Computed values

According to r2SCAN+U, CsMnCl4 (R-3) has a calculated band gap of 1.33 eV.
According to r2SCAN+rVV10, Cr2Lu3Cs5S10 (C2/m) has a density of 5.26 g/cm³, an energy above competing phases of 40 meV/atom and a cohesive energy of 4.52 eV/atom.
According to DFT-r2SCAN, CuZr5As3 (P63/mcm) has a density of 7.52 g/cm³, an energy above competing phases of 65 meV/atom, a cohesive energy of 5.52 eV/atom and a states at Fermi level of 0.46 per eV per atom.
According to DFT-PBE, SnScSe2Cl (Pnma) (no spin) has a density of 4.12 g/cm³ and a cohesive energy of 4.10 eV/atom.
At the DFT-r2SCAN level, Co2La6Sr3N9 (I4/mmm) shows a formation energy of -1.17 eV per atom.
At the r2SCAN+U level, Zn2CoWO6 (R3) shows a density of 7.26 g/cm³ and an energy above competing phases of 56 meV/atom.
At the r2SCAN+rVV10 level, Na2CuAs (Cmcm) shows a magnetic moment of 0.00 μB per atom.
According to DFT-HSE06, Ba3Tm4O9 (R3) has a formation energy of -3.36 eV per atom.
According to DFT-r2SCAN, SnCo2Ag2S5 (C2) has a volume of 21.4 Å³ per atom.
At the DFT-r2SCAN level, Be4FeNb (P-6m2) shows a largest atomic moment of 1.35 μB, a magnetisation of 0.00 T, a size of the spin polarisation at Fermi level of 0.0 % and a lead of parallel spins over the best other order of -9 meV per magnetic atom.
According to DFT-r2SCAN, Rh5W3Ti8 (Pm-3m) has a magnetic moment of 0.00 μB per atom.
At the DFT-r2SCAN level, bismuth(III) fluoride (BiF3) (Pnma) shows an energy to give off F2 of 6.97 eV per molecule and a mass that the first step gives off as F2 of 21.4 %.
At the G0W0@r2SCAN level, YCsTe2 (P63/mmc) (start: r²SCAN) shows a least direct gap by G0W0 from r2SCAN of 3.39 eV and an excess of the least direct gap over the band gap by G0W0 from r2SCAN of 0.75 eV.
According to r2SCAN+U, CrAlHgF5 (C2/c) has a density of 4.58 g/cm³.
At the DFT-r2SCAN level, MgMn4CoNi4 (R-3m) shows a magnetic moment of 1.90 μB per atom.
At the DFT-HSE06 level, rubidium tantalate (RbTaO3) (Pm-3m) shows a calculated band gap of 3.46 eV.